Simulation summary

r2SCAN meta-GGA gives SrMg2F6 (space group No. 62) (temperature: 300) a lattice thermal conductivity in r2SCAN at 300 K in the best direction of 5.52 W/(m K), a mean lattice thermal conductivity with one isotope of each element at 300 K by the Boltzmann equation in r2SCAN of 4.44 W/(m K), a share of the heat-carrying phonons' scattering that is by four-phonon collisions at 300 K by the Boltzmann equation in r2SCAN of 5.0 %, a free path beyond which half of the heat is carried at 300 K by the Boltzmann equation in r2SCAN of 24.1 nm, a lattice thermal conductivity along a at 300 K by the Boltzmann equation in r2SCAN of 3.72 W/(m K) and a lattice thermal conductivity along b at 300 K by the Boltzmann equation in r2SCAN of 5.52 W/(m K).